HSE06 predicts that $\mathrm{N_{O}}$-$\mathrm{Mg_{Si}}$ in alpha-quartz silicon dioxide (charge +2, spin 1/2, about C1 symmetry, nucleus: O with 1 N at 1.31 Å and 1 Si at 1.69 Å, 1.31 Å from the atom with the most spin) has a net p spin on the atom (in its PAW sphere) of 0.090 electrons.
HSE06 gives $\mathrm{V_{O}}$-$\mathrm{C_{O}}$ in α-aluminium oxide in R$\bar{3}$c (charge -1, spin 1/2, about C1 symmetry, nucleus: O with 4 Al at 1.88 to 1.99 Å, 1.95 Å from the atom with the most spin) a net p spin on the atom (in its PAW sphere) of 0.016 electrons.
HSE06 gives the point defect $\mathrm{N_{O}}$ in orthorhombic hafnium dioxide in Pca2$_{1}$ (charge +2, spin 1/2, on the O site with 3 Hf at a mean 2.10 Å, about C1 symmetry, nucleus: O with 1 N at 1.39 Å and 3 Hf at 2.21 to 2.42 Å, 1.39 Å from the atom with the most spin) (remark: the electron may be partly the host's own) a net p spin on the atom (in its PAW sphere) of 0.098 electrons.
HSE06 predicts that the point defect $\mathrm{P_{O}}$ in monoclinic IGZO in P2/m (Ga and Zn ordered in rows, charge +2, spin 1/2, on the O site with 2 Ga and 2 Zn at a mean 2.03 Å, about C1 symmetry, nucleus: O with 2 Ga at 1.94 to 1.96 Å and 2 Zn at 1.99 to 2.07 Å, 3.26 Å from the atom with the most spin) (remark: this charge is never the stable one) has a net p spin on the atom (in its PAW sphere) of 0.039 electrons.
HSE06 predicts that the point defect $\mathrm{Ta_{i}}$ in beta-silicon nitride in P6$_{3}$/m (charge +2, spin 3/2, about S6 symmetry, nucleus: N with 3 Si at 1.70 to 1.74 Å, 4.47 Å from the atom with the most spin, mean of 6 alike) has a net p spin on the atom (in its PAW sphere) of 0.002 electrons.